First-principles data

Task: estimate the r2SCAN+rVV10 result for an O vacancy near the interface of amorphous HfO$_2$ on one-layer WSe$_2$ (a-HfO$_2$, distance to interface 1: 4.6 Å, site coordination: 4 Hf, E$_F$ = E$_{VBM}$(ML WSe$_2$), reference: O$_2$ molecule) (remark: one site in one model; a lower structure may be missing; not checked against measurements).
Answer: E$_f$ (q = +2) 3.47 eV

Task: estimate the r2SCAN ΔSCF result for an In atom (neighbours O at 2.10, 2.12, 2.13 and 2.23 Å; H at 1.84 Å; nearest metal In at 3.14 Å; 1.84 Å from the defect) at interstitial H (charge -1; as H on metal; nearest metals In at 1.8 Å, In at 2.0 Å, In at 3.1 Å, In at 3.2 Å and In at 3.2 Å) in a-In$_2$O$_3$ (remark: not checked against measurements; a learned potential made the glass; usually not the lowest form at this charge; without the cell's charged background, about 0.2 eV higher per unit of positive charge).
Answer: ΔBE(In 3d) relative to the In mean in the defect-free film -0.28 eV

Q: What does r2SCAN+rVV10//rev-vdW-DF2 give for the elementary step SiH$_3$N(CH$_3$)$_2$* → SiH$_2$N(CH$_3$)$_2$* + H* on NiSi(111) (Ni/Si termination, N(CH$_3$)$_2$ precoverage 3.5 nm⁻²) (surface cell area 1.16 nm²) (remark: the same calculation in rev-vdW-DF2 missed its lab check on clean surfaces' barriers; the barrier may be far too high, as the path may not begin at the reactant's lowest pose; getting through the layer probably has a higher barrier; it binds differently on the clean surface; the clean surface's value is doubtful)?
A: The transition-state destabilization relative to the clean surface, both energies referenced to the gas (positive = less stable) is 1.14 eV.

Task: estimate the r2SCAN result for an O atom (bonded to 2 In and 2 Ga; 2.82 Å from the defect) at interstitial H (charge +1; as a hydroxyl; nearest metals Zn at 2.2 Å, In at 2.4 Å, In at 2.6 Å, Ga at 2.6 Å and In at 2.9 Å) in amorphous phase of In-Ga-Zn-O with 3:1:1 cation stoichiometry (remark: such values missed their lab check; a learned potential made the glass).
Answer: ¹⁷O C_Q -1.80 MHz and η$_Q$ 0.44

Q: What does r2SCAN+rVV10 give for Ga-doped layered hexagonal Zn$_{0.67}$Mg$_{0.33}$O with charge-compensating cation vacancies (Ga on 4.17%, vacancies on 2.08% of cation sites), layers held flat (zero external stress, random alloy modelled by one Zn$_{29}$Mg$_{16}$Ga$_2$O$_{48}$ SQS)?
A: The volume per cation site is 22.10 Å³ and the c/a ratio is 1.258.

Task: estimate the PBEsol ΔSCF on r2SCAN+rVV10 geometries result for a Mo atom (in F6Mo; bonded to 6 F, and to O of the surface) of reacted MoF6 (turned into F6MoO (with O from the slab, on Zn)) on hydroxylated wurtzite ZnO(10-10) with 3.0 on-top OH, 3.0 μ-OH and 3.0 H$_2$O per square nanometre (adsorbate coverage of 0.75 per nm²) (remark: not checked against measurements; other products may be lower; less sure, as electrons probably drifted into a level that the hole pulls down; less sure for a transition metal in a compound).
Answer: Mo 3d5/2 CLS relative to Mo coordinated to 6 F in an isolated MoF$_6$ molecule -4.95 eV

Task: estimate the r2SCAN result for a nitrogen interstitial paired with a boron atom occupying an aluminum lattice site in AlN (charge -1, Cs symmetry, atom: the defect's N, with 1 B, 1 N and 3 Al as neighbours).
Answer: on-site force constant along the stiffest axis (all other atoms fixed) 45.8 eV/Å², middle eigenvalue of the on-site force-constant matrix with all other atoms held fixed 29.5 eV/Å² and smallest eigenvalue of the on-site force-constant matrix with all other atoms held fixed 5.80 eV/Å²

Q: What does LC-ωPBE-D3(BJ)/SMD//B3LYP-D4 with no outer waters give for the aqueous conversion of [Pt(C2H6NO)(OH)3(H2O)] (octahedral, singlet, ligand bound by 1 alcohol O and 1 amine N) to [Pt(C2H7NO)(OH)4(H2O)] (octahedral, singlet, ligand bound by 1 amine N, protonated at alcohol O) (balanced by liquid water; ligand, in any protonation state: ethanolamine) (remark: not checked against measurements)?
A: The ΔG⦵ at 25 °C is 12.6 kJ/mol.

Task: estimate the rev-vdW-DF2 with HSE06 band edges result for Ru on Bi's site in Aurivillius-phase SrBi2Ta2O9 [Cmc21] (with the pure elements as reservoirs) (remark: not checked against measurements).
Answer: formation energy ΔE$_f$ with the Fermi level at the center of the bandgap 2.78 eV and equilibrium charge state for a mid-gap Fermi level 2 e

Task: estimate the r2SCAN on HSE06 geometries result for a silicon atom occupying a boron lattice site in c-BN (charge 0, spin 1/2, about C3v symmetry, nucleus: N with 4 B at 1.57 Å, 2.99 Å from the atom with the most spin, mean of 3 alike) (remark: this charge is never the stable one; the cell is far too small for this state; in a test radical the isotropic part was over 25% off the all-electron value).
Answer: a$_{iso}$(¹⁴N) 17.2 MHz and ¹⁴N anisotropic hyperfine constant b (A∥ = a + 2b) 0.03 MHz

Task: estimate the r2SCAN+rVV10//rev-vdW-DF2 result for the reaction Co(CO)(NO)* → Co(NO)* + CO* on Al/Co-terminated CoAl(110) precovered with 11.0 O per nm² (0.91 nm² cell) (remark: the same calculation in rev-vdW-DF2 missed its lab check on clean surfaces' barriers; the surface itself rearranges; the energy of spin polarization is rev-vdW-DF2's; the program warned about an electronic state; the slab's lower magnetic state isn't used).
Answer: activation energy from the adsorbed reactant 0.79 eV

Task: estimate the HSE06 result for a missing arsenic atom paired with a beryllium atom occupying a gallium lattice site in CuAu-type InGaAs$_2$ (ordered alloy, ground-state structure in each charge state) (remark: not checked against measurements).
Answer: lowest eigenvalue of the elastic dipole tensor in charge state 0 (positive for lattice expansion) -17.3 eV, middle principal value of the elastic dipole tensor P$_{ij}$ at q = 0 (positive = expands the crystal) -6.9 eV and P$_1$ in the 0 charge state (elastic dipole principal values ordered P$_1$ ≥ P$_2$ ≥ P$_3$, positive for dilatation of the crystal) -1.6 eV

Q: What does LAK on r2SCAN geometries give for a Ga atom (bonded to 5 O; 2.97 Å from the defect) at an O vacancy with one H 6.0 Å away (charge -1; as H on metal; the missing O was bonded to 1 In and 2 Ga; the metals nearest to the vacant site are In at 2.0 Å, Zn at 2.3 Å, Ga at 2.5 Å, Ga at 3.0 Å and In at 3.1 Å) in amorphous phase of In-Ga-Zn-O with 2:3:1 cation stoichiometry (remark: such values missed their lab check; a learned potential made the glass; it may ionize in a larger cell; metals trap two of the electrons, and in HSE06 such forms are almost never as stable as charge +1)?
A: The C_Q(⁷¹Ga) is 11.2 MHz.

Task: estimate the r2SCAN result for an oxygen-on-nitrogen antisite defect in sinoite (Si$_2$N$_2$O) (total magnetic moment 0 μB for q = -1 and 1 μB for q = -2, metastable configuration at q = -2) (remark: one charge is never the lowest (negative U); one charge would lose its carrier to a band).
Answer: offset ΔQ of the potential energy curve minima for charge states -1 and -2 3.75 amu^½ Å and maximum atomic displacement between charge states -1 and -2 0.43 Å

Task: estimate the r2SCAN result for rutile GeO2 (P42/mnm) with Nb on 4.17% of the Ge sites (1.5×10²¹ cm⁻³) (periodic array of neutral dopants, at the undoped r2SCAN lattice, no spin-orbit coupling) (remark: not checked against measurements).
Answer: band-center energy of the second-lowest Nb d level in the majority-spin conduction band, referenced to the VBM 4.23 eV, minimum energy of the second-lowest majority-spin Nb d band within the conduction band, measured from the valence-band edge 4.21 eV, maximum energy of the second-lowest majority-spin Nb d level within the conduction band above the VBM 4.27 eV, occupancy of the second-lowest spin-majority Nb d band inside the conduction band 0.0 % and Nb character of the second-lowest majority-spin Nb d resonance in the conduction band 76 %

Q: What does PBEsol give for monoclinic (P21/c) Hf0.25Zr0.75O2 with Ti on 3.12% of the cation sites (stress-free, one quasi-random Zr24Hf7TiO64 cell) (remark: not checked against measurements)?
A: The smallest pseudocubic lattice constant is 5.111 Å, the intermediate-length cell edge in the pseudocubic setting is 5.194 Å and the length of the longest pseudocubic cell edge is 5.284 Å.

Task: estimate the transition-state theory on ωB97M-V//r2SCAN+rVV10 result for the ligand transfer F* + BBr3 → Br* + BFBr2, which hands Br to a top Zr atom (originally bonded to 5 F and 3 O) on fluorinated m-ZrO$_2$(-111) with 18.0 F/nm² (1.33 nm² surface cell) (remark: r2SCAN+rVV10 missed its lab check on barriers; a higher saddle may lie on the way; the starting site has a lower form; the surface is metastable, as it has a lower form).
Answer: log10 of the rate per vacant site in s⁻¹ for barrier crossing from the gas phase, 1 Torr and 150 °C 2.1, log10 of the rate per vacant site in s⁻¹ for barrier crossing from the gas phase, 1 Torr and 250 °C 1.8, log10 of the rate per vacant site in s⁻¹ for barrier crossing from the gas phase, 1 Torr and 350 °C 1.7, log10 of the kinetic constant in s⁻¹ for the adsorbed molecule passing over the barrier at 150 °C 7.9, log10 of the kinetic constant in s⁻¹ for the adsorbed molecule passing over the barrier at 250 °C 8.7 and log10 of the kinetic constant in s⁻¹ for the adsorbed molecule passing over the barrier at 350 °C 9.3

Task: estimate the rev-vdW-DF2 result for the band of the C-H stretch of CH3 bonded to N (the 7th highest in wavenumber of 7 such; one mode per cell) at the reacting site after the step Ta(NMe2)5 → Ta(NMe2)4* + NMe2* on clean Ru(0001) (cell area 1.0 nm²) (remark: not checked against measurements; the product may have lower forms).
Answer: I$_{IR}$ per cell (E ⊥ surface) 0.2 km/mol

Q: What does HSE06 on r2SCAN geometries give for an O atom (neighbours Ga at 1.75 Å (which has 3 O), Ga at 1.81 Å (4 O); 2.66 Å from the defect) at an O vacancy (charge +2; the missing O was bonded to 3 Ga; nearest metals Ga at 2.4 Å, Ga at 2.5 Å, Ga at 2.7 Å, Ga at 3.1 Å and Ga at 3.7 Å) in amorphous Ga2O3 (remark: such values missed their lab check; a learned potential made the glass; includes a lasting rearrangement of the glass; the sign means little, as η is near 1)?
A: The ¹⁷O C_Q is 5.08 MHz and the η$_Q$ is 0.92.

Task: estimate the r2SCAN+rVV10 result for Hf$_{0.5}$Zr$_{0.5}$O$_2$ (polar orthorhombic Pca2₁) doped with Sr on 6.25% of the cation sublattice and charge-balanced by vacancies on 3.12% of O sites ((001)-oriented film at 0% epitaxial strain, biaxial, one Hf$_{15}$Zr$_{15}$Sr$_2$O$_{62}$ special quasirandom structure, uniform switching in which polar layers become spacers and vice versa).
Answer: mean anion travel with respect to the cation sublattice 0.457 Å and path-averaged effective charge of an anion -1.98 e

Q: What does PBE0-D3(BJ)/SMD//B3LYP-D4 give for the aqueous cleavage of the Y-O bond of Y(OH)2(H2O)-OY(OH)2(H2O) (a cluster model of Y2O3) by F⁻ (3 further explicit waters, etchant at 1 mol/L, a path on which the metal first binds the new group) (remark: this method missed its lab check; the change with temperature is unreliable; rough, as its top isn't a saddle; the metal has fewer neighbors than in many solids, so may react far more easily than its film; the metal may hold too few waters; ωB97M-V's barriers on metals are below measured ones; forms with a further bridge, which can be much lower, were left out)?
A: The lg(k/s⁻¹) per bond from Eyring theory at 80 °C and c(etchant) = 1 mol/L is 8.7.

Task: estimate the r2SCAN+rVV10//rev-vdW-DF2 result for the reaction Ru(acac)3* → Ru(acac)2* + acac* on Al-terminated RuAl(100) precovered with 11.2 H per nm² (1.61 nm² cell, acac: acetylacetonate) (remark: the same calculation in rev-vdW-DF2 missed its lab check on clean surfaces' barriers; the clean surface's value is doubtful).
Answer: transition-state destabilization relative to the clean surface, both energies referenced to the gas (positive = less stable) -1.35 eV

Q: What does DD-PBE0 on HSE06 geometries give for Mg on Si's site next to interstitial Li in alpha-quartz SiO2 [P3221] (charge +1, spin 1, about C2 symmetry, nucleus: Si with 4 O at 1.59 to 1.68 Å, 1.68 Å from the atom with the most spin, mean of 2 alike) (remark: the ground state is unsure; the isotropic part lacks core polarization)?
A: The ²⁹Si isotropic hyperfine coupling constant is 17.1 MHz and the anisotropic HF interaction constant b for ²⁹Si (defined by A∥ = a + 2b) is -0.45 MHz.

Task: estimate the r2SCAN+rVV10 result for a gain peak (mostly the N-H stretch of NH bonded to two Mo and N) in the infrared difference spectrum (after less before, reacting groups only, field normal to the surface, 20 cm-1 line width) of the step N2H4 → NHNH2* + H* (N2H4 dissociates at a bond to H) on Mo(110), with half a layer of O in threefold hollows (2×1) (1.1 nm² cell) (remark: such values missed their lab check in r2SCAN+rVV10; the product may have lower forms).
Answer: vibrational frequency in the harmonic approximation 3384 cm-1

Q: What does HSE06 give for C on Si's site near the interface of SiO2 on 4H-SiC(11-20) (4.8 Å into the amorphous SiO2 from interface 2, at a site bonded to 4 O, Fermi level at the VBM of 4H-SiC, against graphite and Si) (remark: one site in one model; not checked against measurements)?
A: The E$_f$ (q = 0) is 6.12 eV.

Q: What does RPBE give for an adsorbed Mn monomer on compressively strained Al(111) (3%, biaxial) (remark: the same calculation in r2SCAN+rVV10 missed its lab check on metal adatoms)?
A: The E$_{ads}$ (vs. isolated atom, negative = bound) is -1.717 eV.

Q: What does r2SCAN give for a rhodium atom occupying a germanium lattice site in rutile GeO$_2$ (net spin moment: 1 μB for charge 0, 0 μB for charge -1) (remark: this method missed its lab check)?
A: The (0/-) level relative to the valence band maximum is 1.37 eV and the (0/-) level's depth below the conduction band minimum is 1.13 eV.

Task: estimate the r2SCAN-D4/SMD//B3LYP-D4 result for the aqueous cleavage of the Si-N bond of SiF3-NHSi(OH)3 (a cluster model of silicon nitride) by water (helped by H3PO4) (3 further explicit waters, etchant at 1 mol/L, associative path) (remark: this method missed its lab check).
Answer: ΔG(separated reactants → product complex) at 25 °C -51.5 kJ/mol

Task: estimate the r2SCAN+rVV10 result for the reaction Si-CH3 + H2S → Si-SH + CH4 of one molecule with one Si-CH3 bond in organosilicate glass (SiCOH) with one methyl group to three Si (modelled as Si30C10O55H30) (at one 1.83 Å bond picked as typical, with the attacked Si bonded to 3 O and 1 C, and the leaving C to 3 H and 1 Si at angles of 110°, 111° and 112° to the bond) (remark: the glass is a bond-switching model).
Answer: zero-point energy correction to the pre-reaction complex energy (relative to the free gas and the empty glass) 0.04 eV, zero-point energy correction to the transition-state energy relative to the free gas and the empty glass 0.02 eV and ZPE correction to the reaction energy (relative to the free gas and the empty glass, by-product removed to the gas phase) 0.07 eV

Q: What does r2SCAN+rVV10 give for an AbA/BcB/CaC/AbA/CaC/BcB-stacked 6-layer MoS$_2$ (site order: bottom to top, uppercase = anion) (remark: not checked against measurements)?
A: The per-interface interlayer cohesive energy is 22.18 meV Å⁻².

Task: estimate the HSE06 result for an interstitial hydrogen atom paired with an yttrium atom occupying a hafnium lattice site in monoclinic HfO$_2$ (total magnetic moment 1 μB for q = -1 and 0 μB for q = -2, metastable configuration at q = -1) (remark: one charge is never the lowest (negative U); the pair isn't bound at some charges; such values missed their lab check).
Answer: luminescence band width at 0 K for capture of an electron by the defect with charge -1 0.59 eV

Task: estimate the ωB97X-D3(BJ) result for the Pt(NH$_2$)$_2$F$_4$ + NH$_3$ → Pt(NH$_2$)$_3$F$_3$ + HF protolysis transition state in the gas phase (on the singlet potential energy surface).
Answer: breaking Pt–F bond length 2.33 Å, Mayer bond order for the Pt-F bond being cleaved 0.33, breaking H–N bond length 1.15 Å, Mayer bond order for the H-N bond being cleaved 0.66, distance between the Pt and N atoms of the bond being made 2.02 Å and MBO of the forming Pt–N bond 0.78